Calculated properties

Calculations on CdNiTe2 (R-3m, rhombohedral) with vdW-DF yield a near-Fermi-level density of states (DOS, window half-width ≈ 0.2 eV) of 0.644 states/eV per atom and a mean carrier speed at the Fermi energy of 4.976 10⁵ m/s.